Simulation summary

## dihafnium silicide (#140), sodium on the hafnium site (Na_{Hf}), on 1 of 16 sublattice sites
r2SCAN results
lattice constant a: 6.566 Å
lattice constant c: 5.188 Å
mean distance from the doped site to its 15 nearest neighbours: 3.203 Å
change in volume per atom: 0.961 %

## intermetallic TaPd (#123)
PBEsol results
elastic constant C13: 163.6 GPa
elastic constant C33: 370.0 GPa
elastic constant C44: 129.1 GPa
Poisson's ratio (Hill average): 0.332
longitudinal speed of sound in a polycrystal: 4.779 km/s
transverse speed of sound in a polycrystal: 2.396 km/s

## Au2N4TeSe (#1)
r2SCAN+D3(BJ) results
mean distance from Se to its 3 nearest neighbours: 2.489 Å

## YCo2Si2 (yttrium cobalt silicide) (#139), neutral cobalt-on-silicon antisite (Co_{Si}), pure-element reservoirs, 25-atom supercell
PET-OMat-S (machine-learned potential) results
formation energy: 2.22 eV